First-principles data

SevenNet-l3i5 (machine-learned potential) run on orthorhombic Ag2NiSn (Pmn2_1), (100) slab, 9.1 Å thick finished: surface energy per unit area = 0.8 J/m²
PBE run on cubic Ge3N4 (I-43d), C-for-N substitution (C_N), 1 in every 16 substituted (remark: doubtful: it includes the strain energy of another functional's geometry) finished: substitutional energy = 2.1 eV
PBE+D3 run on AlPO4 (P21), (001) surface, 13.5 Å film finished: E_vac − E_CBM = 3.3 eV
r²SCAN+D3(BJ) run on Ag3Sn (Pmmn), (100) surface, 9.5 Å film finished: average DOS within approximately ±0.2 eV of the Fermi level = 0.229 states/eV per atom
r²SCAN+D3(BJ) run on triclinic AsGa2In2Sb3 (P1), Ti-for-Ga substitution (Ti_Ga) (next to 4 Sb), 1 in every 8 substituted (remark: doubtful: the moment doesn't fit the electron count, so bands are partly filled on this k-mesh) finished: M_tot per cell = 0.756 μB, max. atomic spin moment m_s = 0.708 μB
LDA run on hexagonal NZr (P6_3/mmc), neutral Zr-site vacancy (V_Zr), cell size N_atoms = 36 finished: average DOS within approximately ±0.4 eV of the Fermi level = 0.275 states/eV per atom
r2SCAN run on orthorhombic CLi (Immm), N-for-C substitution (N_C), 1 in every 16 substituted finished: computed largest E_g near the Fermi energy = 3.195 eV, computed highest occupied to lowest unoccupied eigenvalue gap = 0.000 eV
vdW-DF-C09 run on L10 NiPt (P4/mmm), (110) slab, 9.5 Å thick finished: average DOS within approximately ±0.2 eV of the Fermi level = 1.631 states/eV per atom, electron spin polarization in an energy window around E_F = -48.93 %, max. atomic spin moment m_s = 0.741 μB